{"compound": "rupture of the Hf–O linkage of Hf(OH)₃–OSi(OH)₃ (a molecular model of hafnium silicate) on reaction with HCl in water", "system": "3 further explicit waters, etchant at 1 mol/L, its parts already together, a path on which the metal first binds the new group", "method": "r2SCAN-D4/SMD//B3LYP-D4", "remark": "this method missed its lab check; rough, as its top isn't a saddle; the metal has fewer neighbors than in many solids, so may react far more easily than its film; the metal may hold too few waters; ωB97M-V's barriers on metals are below measured ones; forms with a further bridge, which can be much lower, were left out", "activation free energy at 25 °C (largest rise from the reactants or any earlier minimum) [kJ/mol]": 67.1, "log10(k_Eyring/s⁻¹) per bond at 25 °C with 1 mol/L pre-associated etchant": 1.0}
{"compound": "aqueous cleavage of the Si-Si bond of SiH3-SiH3 (a cluster model of silicon) by water (helped by F⁻)", "system": "3 further explicit waters, etchant at 1 mol/L, an alternative to the lowest path found, associative path", "method": "ωB97M-V/SMD//B3LYP-D4", "remark": "this method missed its lab check", "activation free energy at 25 °C (largest rise from the reactants or any earlier minimum) [kJ/mol]": 104.3}